Simulation summary

* GeSiO₄ (No. 14), +2.25% [001] uniaxial strain, lateral dimensions fixed: DFT (PBEsol) hole mass (harmonic mean over directions) 1.299 m_e, energy relative to the unstrained cell 5.517 meV/atom, uniaxial stress, positive in tension 9.572 GPa
* W₄VC₅ (No. 187): MACE-MPA-0 (machine-learned potential) energy of formation -0.15 eV per atom
* Ge₃Si₂C₃ (No. 6): DFT (PBEsol) lattice constant a 4.830 Å, lattice constant b 3.349 Å, lattice constant c 6.792 Å, density 4.687 g/cm³, mean distance to the nearest neighbour 1.855 Å, β of the conventional cell 90.22 °
* SbAlPAs (No. 160): DFT (PBE) (remark: without LO-TO splitting) top optical phonon 468 cm⁻¹
* Ni₃PtGe₂Si₂ (No. 6), P = 6 GPa: WC density of states within about 0.2 eV of the Fermi level 0.314 states/eV per atom
* ZrTi2MoSi8 (C222), -1.2% uniaxial strain along [001]: SevenNet-0 (machine-learned potential) energy relative to the unstrained cell 0.976 meV/atom, uniaxial stress, positive in tension -1.839 GPa
* GeP, sheet, +2.4% biaxial strain in its plane: HSE06@PBE calculated band gap 2.19 eV
* AlNbAs₂ (No. 156), P = 12 GPa: PET-OMAD-S (machine-learned potential) volume 17.9 Å³ per atom